Computed values

According to r²SCAN, RbAu (space group Fm-3m) has a crystal density of 5.57 g/cm3 and a cohesive energy of the solid of 2.33 eV/atom. Experiment gives RbAu (CsCl type, Pm-3m) a density of 6.78 g/cm³. According to r²SCAN, Zn2NI (space group I-42d) has a magnetization M of 0.00 μB per atom. At the r²SCAN+D4 level, BiZrCl6 (space group I4/m) shows a crystal density of 3.72 g/cm3 and an E_hull (compound itself excluded from the hull) of 70 meV atom⁻¹. According to r²SCAN, Na2Ra (space group I4/mmm) has an atomic volume of 50.3 A^3/atom.